Calculated properties

At the PET-MAD-S 1.6 (machine-learned potential) level, Br substituting for Se (site 2 of 2) in Pb6SSe2Te3 (space group P3m1) (1 in 8) shows a substitution energy of -0.22 eV.